Calculated properties

r²SCAN gives a Sn substitutional on P in potassium zinc phosphide (KZnP) (space group P6₃/mmc, no. 194) (sublattice concentration 1/8) (remark: doubtful: the moment doesn't fit the electron count, so bands are partly filled on this k-mesh) a net spin moment of the cell of 0.556 μB and a largest spin moment on one atom of 0.099 μB.

HSEsol gives a Zn substitutional on Si (site 2 of 3) in lanthanum vanadium platinum silicide (La₂VPt₃Si₄) (space group P4̄m2, no. 115) (sublattice concentration 1/16) (remark: doubtful) a net spin moment of the cell of 10.25 μB.

vdW-DF predicts that B substituting for Ni in Ni2SiO4 (space group Fd-3m) (1 in 8) has a net spin moment of the cell of 13 μB and a largest spin moment on one atom of 1.579 μB.

PBEsol gives a C substitutional on N in a sheet of ZrNCl (sublattice concentration 1/8) (remark: doubtful) a net spin moment of the cell of 0.110 μB and a largest spin moment on one atom of 0.037 μB.

LDA gives an Ag substitutional on Si in B20 CoSi (doped with 3.12% silver) (remark: doubtful) a net spin moment of the cell of 0.377 μB and a largest spin moment on one atom of 0.042 μB.

PBEsol+SOC gives a vanadium substitutional on Ti in a sheet of titanium bromide (TiBr₂) (doped with 25% vanadium) (remark: doubtful: the cell's symmetry or starting geometry may have kept it from a lower structure) a net spin moment of the cell of 2.999 μB and a largest spin moment on one atom of 2.191 μB.

r²SCAN+rVV10 gives a neutral vacancy on the P sublattice (site 6 of 6) in In₇AlP₆As₂ (space group R3m, no. 160) (48 atoms per supercell) (remark: doubtful) a net spin moment of the cell of 0.333 μB and a largest spin moment on one atom of 0.039 μB.

r²SCAN+rVV10 gives a Mg substitutional on Tl in thallium gallium oxide (TlGaO₂) (space group Ima2, no. 46) (sublattice concentration 1/8) a net spin moment of the cell of 1 μB and a largest spin moment on one atom of 0.089 μB.

r²SCAN+rVV10 predicts that a neutral vacancy on the B sublattice (next to 2 N) in B₄N₃P (space group Amm2, no. 38) (64 atoms per supercell) (remark: doubtful) has a net spin moment of the cell of 0.333 μB and a largest spin moment on one atom of 0.021 μB.

r²SCAN+rVV10 predicts that a neutral vacancy on the F sublattice (site 2 of 3) in manganese zinc fluoride (Mn₃ZnF₈) (space group C222, no. 21) (36 atoms per supercell) (remark: not the ground state) has a net spin moment of the cell of 44 μB and a largest spin moment on one atom of 4.444 μB.

PBEsol predicts that a Se substitutional on Cl in potassium silver osmium chloride (KAgOsCl₆) (space group P312, no. 149) (sublattice concentration 1/18) has a net spin moment of the cell of 5 μB and a largest spin moment on one atom of 1.075 μB.

AM05 gives a P substitutional on Se (site 2 of 9) in a sheet of HfSn₄SSe₉ (sublattice concentration 1/18) (remark: doubtful) a net spin moment of the cell of 0.333 μB and a largest spin moment on one atom of 0.158 μB.

MS-PBEl predicts that P substituting for O (site 2 of 3) in Cd3ZnO4 (space group Pmn21) (1 in 16) has a net spin moment of the cell of 1.073 μB and a largest spin moment on one atom of 0.275 μB.

AM05 predicts that Ag substituting for W in WAlO4 (space group C2/m) (1 in 8) has a net spin moment of the cell of 0.999 μB and a largest spin moment on one atom of 0.450 μB.

SCAN+rVV10 gives a neutral vacancy on the Ga sublattice in a sheet of GaBNP (32 atoms per supercell) (remark: doubtful) a net spin moment of the cell of 1 μB.

r²SCAN gives a Ba substitutional on Gd (site 2 of 2) in hexagonal GdInO₃ (sublattice concentration 1/6) a net spin moment of the cell of 34 μB and a largest spin moment on one atom of 6.922 μB.

r²SCAN+rVV10 predicts that a Co substitutional on Fe (site 2 of 2) in lithium iron oxide (LiFeO₃) (space group P1, no. 1) (sublattice concentration 1/6) (remark: not the ground state) has a net spin moment of the cell of 17 μB and a largest spin moment on one atom of 2.331 μB.

TASK predicts that a neutral vacancy on the Ga sublattice (site 2 of 4) in Ga₄Al₂PAs₅ (space group Pm, no. 6) (24 atoms per supercell) (remark: doubtful) has a net spin moment of the cell of 0.184 μB and a largest spin moment on one atom of 0.037 μB.

EV93 predicts that a neutral O interstitial defect in thallium copper bismuth chloride (TlCuBiCl₆) (space group C2, no. 5) (27 atoms per supercell) has a net spin moment of the cell of 2.998 μB and a largest spin moment on one atom of 0.537 μB.

PBEsol predicts that a Ru substitutional on Fe in lanthanum iron aluminum oxide (La₂FeAlO₆) (space group I4/m, no. 87) (sublattice concentration 1/4) (remark: not the ground state) has a net spin moment of the cell of 8 μB and a largest spin moment on one atom of 3.755 μB.

r²SCAN predicts that neutral antisite Nb on the Ni sublattice (site 5 of 5) in Nb-Cr-Ni compound NbCrNi₁₄ (space group P4/mmm, no. 123) (32 atoms per supercell) (remark: doubtful) has a net spin moment of the cell of 13.12 μB.

r²SCAN predicts that a neutral vacancy on the At sublattice in Sr₂CuO₂At (space group R3̄m, no. 166) (42 atoms per supercell) has a net spin moment of the cell of 1 μB and a largest spin moment on one atom of 0.013 μB.

PBEsol gives a neutral P vacancy in Al5PSb4 (space group I-4) (40-atom cell) a net spin moment of the cell of 1 μB and a largest spin moment on one atom of 0.074 μB.

r²SCAN gives a neutral vacancy on the In sublattice (site 2 of 5) in indium gallium nitride (In₅Ga₃N₈) (space group Pm, no. 6) (32 atoms per supercell) a net spin moment of the cell of 3 μB and a largest spin moment on one atom of 0.686 μB.